We ran PBEsol on IrCo4 (C2/m) and found that its smallest first-neighbour distance of cobalt is 2.418 Å and its distance from cobalt to the furthest atom in its first coordination sphere is 2.573 Å. When Ca2Co2N3 (C2/m) is calculated with PBEsol, the smallest first-neighbour distance of cobalt is 1.852 Å and the distance from cobalt to the furthest atom in its first coordination sphere is 1.911 Å. When FeCoPd4Ni5 (Cm) is calculated with PBEsol, the smallest first-neighbour distance of cobalt is 2.445 Å and the distance from cobalt to the furthest atom in its first coordination sphere is 2.610 Å. We ran PBEsol on CuCoP2O7 (C2) and found that its smallest first-neighbour distance of cobalt is 1.945 Å and its distance from cobalt to the furthest atom in its first coordination sphere is 2.126 Å. We ran r²SCAN on CoPtNi2Si4 (Pm) and found that its smallest first-neighbour distance of cobalt is 2.293 Å and its distance from cobalt to the furthest atom in its first coordination sphere is 2.783 Å. When FeCo3Pt (P21/m) is calculated with PBEsol, the smallest first-neighbour distance of cobalt is 2.408 Å and the distance from cobalt to the furthest atom in its first coordination sphere is 2.751 Å. We ran PBEsol on Co5Cu (P2/m) and found that its smallest first-neighbour distance of cobalt is 2.410 Å and its distance from cobalt to the furthest atom in its first coordination sphere is 2.496 Å. We ran r²SCAN on PdCo3SiGe3 (Cm) and found that its smallest first-neighbour distance of cobalt is 2.219 Å and its distance from cobalt to the furthest atom in its first coordination sphere is 2.795 Å. We ran r²SCAN on Sc2CoGaGe (C2/m) and found that its smallest first-neighbour distance of cobalt is 2.341 Å and its distance from cobalt to the furthest atom in its first coordination sphere is 2.522 Å. We ran r²SCAN on Ti8CoIr (P21/m) and found that its smallest first-neighbour distance of cobalt is 2.550 Å and its distance from cobalt to the furthest atom in its first coordination sphere is 2.608 Å. When Mn2CoS2O4 (Cm) is calculated with r2SCAN+rVV10, the smallest first-neighbour distance of cobalt is 1.890 Å and the distance from cobalt to the furthest atom in its first coordination sphere is 1.902 Å. When Fe2CoMn3 (P2/m) is calculated with PBEsol, the smallest first-neighbour distance of cobalt is 2.423 Å and the distance from cobalt to the furthest atom in its first coordination sphere is 2.446 Å. We ran PBEsol on MnCo4Pt (P2/m) and found that its smallest first-neighbour distance of cobalt is 2.393 Å and its distance from cobalt to the furthest atom in its first coordination sphere is 2.626 Å.